DFT results

## CuCdGaO3 (P3m1)
PBEsol results
E_form: -1.0 eV atom⁻¹

## K2TaCl6 (Fm-3m), at 2 GPa
PBE results
mean density of states in a window of roughly ±0.2 eV centred on EF: 0.704 states/eV per atom

## ZnSnSb2 (I-42d), at 1 GPa
MACE-MPA-0 (machine-learned potential) results
volume: 32 Å³ per atom

## TiTaAl6 (P4/mmm)
PET-OMat-S (machine-learned potential) results
remark: without LO-TO splitting
top zone-centre optical mode: 351 cm⁻¹